DFT results

* SrCuP (P63/mmc), temperature: 300: Boltzmann equation in r²SCAN mean fractional phonon linewidth at T = 300 K from r²SCAN Boltzmann transport calculations 1.70 %, fraction of the phonon thermal conductivity carried by interband tunneling at 300 K (r2SCAN BTE) 1.35 %
* CoSb3 (Im-3), temperature: 300: Boltzmann equation in r²SCAN mean fractional phonon linewidth at T = 300 K from r²SCAN Boltzmann transport calculations 0.40 %, fraction of the phonon thermal conductivity carried by interband tunneling at 300 K (r2SCAN BTE) 2.00 %
* thallium gallium telluride (I4/mcm), temperature: 300: Boltzmann equation in r²SCAN mean fractional phonon linewidth at T = 300 K from r²SCAN Boltzmann transport calculations 17.27 %
* Ge2Te3 (P-31m), temperature: 300: Boltzmann equation in r²SCAN+rVV10 mean fractional phonon linewidth at T = 300 K from r²SCAN Boltzmann transport calculations 2.57 %, fraction of the phonon thermal conductivity carried by interband tunneling at 300 K (r2SCAN BTE) 6.20 %
* Ag3PSe4 (Pmn21), temperature: 300: Boltzmann equation in r²SCAN mean fractional phonon linewidth at T = 300 K from r²SCAN Boltzmann transport calculations 17.42 %